First-principles data

NbW3 [No. 65] / PBEsol / near-Fermi-level density of states (DOS, window half-width ≈ 0.2 eV): 0.407 states/eV per atom
BiVC2 [P3m1], sheet, 1 layer / PBE+D3(BJ) (remark: doubtful) / vacuum work function: 4.30 eV
In2GaAlN4 [No. 82], neutral aluminum-on-gallium antisite defect, 32-atom cell / PBE / average outward displacement of the defect's nearest neighbors: -0.056 Å / maximum host-atom displacement: 0.057 Å
rhombohedral bismuth, (11-20) surface, 4.6 Å film / r2SCAN / near-Fermi-level density of states (DOS, window half-width ≈ 0.2 eV): 0.296 states/eV per atom
Cu3TaSe2S2 [No. 35] / rev-vdW-DF2 (remark: doubtful: it includes the strain energy of another functional's geometry) / enthalpy of mixing ΔH_mix from the P-43m end members Cu3TaS4 and Cu3TaSe4: -4.611 meV atom⁻¹
Y2Sc3AlN6 [C2/m], (010) surface, 14.6 Å film / B3LYP / computed direct band gap: 1.836 eV
HfZrSn2S8 [No. 6] / r2SCAN+D3(BJ) / mean spacing of neighbouring layers: 5.917 Å
zinc-blende aluminum antimonide, (110) surface, 6.6 Å film / r2SCAN / specific surface energy: 0.69 J/m2
SnGe [No. 11], neutral germanium-site vacancy (next to 1 Ge and 3 Sn), 24-atom cell / r2SCAN / near-Fermi-level density of states (DOS, window half-width ≈ 0.4 eV): 0.295 states/eV per atom
Cu2TlS2 [No. 139], (101) surface, 10.7 Å film / r2SCAN / vacuum work function: 5.44 eV
SrAgSeF [No. 129], (100) surface, 4.2 Å film / HSE06@PBE / electron affinity: 3.15 eV
Cu4OSe [No. 215], bromine atom occupying a selenium lattice site, 1 in 4 / revPBE+D3(BJ) (remark: doubtful: it includes the strain energy of another functional's geometry) / ΔE_sub: 1.50 eV
AgInSe2 [P4/nmm], (100) surface, 5.9 Å film / PBE (remark: doubtful: it includes the strain energy of another functional's geometry) / specific surface energy: 0.46 J/m2
Ge3SiO8 [C2/m], Al substituting for Ge (site 1 of 2), 1 in 9 / rev-vdW-DF2 (remark: doubtful: it includes the strain energy of another functional's geometry) / ΔE_sub: -2.52 eV
ZnSn3O4 [No. 107], two-dimensional structure, 3 layers / LDA (remark: doubtful) / VBM depth below vacuum: 5.11 eV
TlAlPAs [No. 156], (11-20) surface, 6.2 Å film / PBEsol / VBM depth below vacuum: 5.23 eV